{"formula": "Li2PtGa", "sg": "F-43m", "xc": "PBE", "mass density [g cm⁻³]": 8.28, "E_compound − E_competing phases [meV atom⁻¹]": -124, "cohesive energy [eV per atom]": 3.50, "DOS at the Fermi level [per eV per atom]": 0.35}